Simulation summary

When the Mn_{i} defect in w-AlN is calculated with r2SCAN (remark: this charge state isn't settled), the QTAIM charge of the Mn atom with the defect in the +2 charge state is 0.80 e and the QTAIM charge of the Mn atom with the defect in the 0 charge state is -0.16 e.